Simulation summary

* Mn3Co4Pd (P-4m2): PBEsol (remark: doubtful) largest spin moment on one atom 2.923 μB
* Ta3Ti5 (R32, no. 155), in the unit cell of Ta3W5: r2SCAN reflectance at 589 nm 61.31 %, refractive index at 589 nm 2.926, extinction coefficient at 589 nm 3.852, refractive index at 193 nm 1.145, extinction coefficient at 193 nm 2.671
* C12H10CuN12 (P-1, no. 2), ε_biax = -1.5% in the (001) plane: r2SCAN+D4 (remark: doubtful) hole mass (harmonic mean over directions) 4.059 m_e
* Ag2CaSiS4 (Pmn21, no. 31), ε_biax = +3% in the (001) plane: TASK median energy of the optical transitions 7.573 eV
* CdCu2ZnO4 (Cmmm, no. 65): r2SCAN volume 10.4 Å³ per atom
* MnIn (P4/mmm, no. 123): r2SCAN formation energy 0.00 eV per atom
* HfCo2Al (P4/mmm, no. 123): PBEsol+DMFT largest lasting moment of a d shell in the paramagnet 0.299 μB, largest instantaneous moment of a d shell 1.414 μB, mass enhancement of the quasiparticles 1.563
* Hg2Cu2S3Te (Cm, no. 8): r2SCAN volume 23.1 Å³ per atom
* Gd2CoAl4Si2 (I4/mmm, no. 139), under +1.5% shear between [110] and [001]: PET-OMat-S (machine-learned potential) energy relative to the unstrained cell 0.664 meV/atom, shear stress 0.775 GPa
* Sc2Rh4ZnAl (P4/mmm, no. 123): PBEsol computed band gap 0.00 eV
* Ga7AlTe2Se6 (P3m1, no. 156), under uniaxial strain of -2% in the [1-100] direction: r2SCAN+D3(BJ) mean electron effective mass 0.42 electron masses
* EuZnIn (Imm2, no. 44), +1.6% (001) biaxial strain, out-of-plane dimension fixed: r2SCAN density of states within about 0.2 eV of the Fermi level 0.983 states/eV per atom, spin polarisation near the Fermi level 71.92 %, largest spin moment on one atom 6.970 μB, energy relative to the unstrained cell 4.092 meV/atom, mean in-plane stress, positive in tension 1.606 GPa
* H8NC3Cl (P21/c): PBEsol static dielectric constant 4.1
* Sn2Ge2SSeTe2 (R3m, no. 160): PBEsol volume 25.5 Å³ per atom
* Cr5Co (Cmmm, no. 65): r2SCAN (remark: doubtful) lowest optical phonon at the zone centre (negative if imaginary) 167.1 cm⁻¹
* VPbO2 (R-3m, no. 166), tetrahedral spin order: LDA (remark: doubtful) energy relative to the parallel start 62.61 meV per V atom
* SrMg5Ge2O (Cm, no. 8), in the unit cell of SrMg5Sn2O: PBEsol density of states within about 0.2 eV of the Fermi level 0.325 states/eV per atom
* NiAg3O6 (Cmmm, no. 65), in the unit cell of NiCu3O6: AM05 density of states within about 0.2 eV of the Fermi level 0.672 states/eV per atom
* Ti5Co4Pt (P4/mmm, no. 123): v2-sregTM density of states within about 0.2 eV of the Fermi level 0.784 states/eV per atom, spin polarisation near the Fermi level 54.01 %, largest spin moment on one atom 0.960 μB
* Ca2LaRuO6 (C2/m, no. 12): SevenNet-0 (machine-learned potential) shear modulus (Hill average) 33.71 GPa, Young's modulus (Hill average) 92.40 GPa, Poisson's ratio (Hill average) 0.371, longitudinal speed of sound in a polycrystal 5.807 km/s, transverse speed of sound in a polycrystal 2.633 km/s, elastic Debye temperature 364.9 K
* NaCuCoTeSe (P3m1, no. 156): PET-OMat-S (machine-learned potential) (remark: without LO-TO splitting) highest zone-center phonon frequency 219 cm⁻¹
* Ti3Nb3Ge4 (Amm2, no. 38), ε_biax = -2% in the (001) plane: r2SCAN longest distance from Nb to its first shell of neighbours 2.730 Å, strain normal to the (001) plane 1.448 %
* LiNbO2 (P63/mmc, no. 194), under uniaxial strain of +3% in the [1-100] direction: r2SCAN mean electron effective mass 1.17 electron masses
* TaNbN2 (P-3m1): WC volume 10.7 Å³ per atom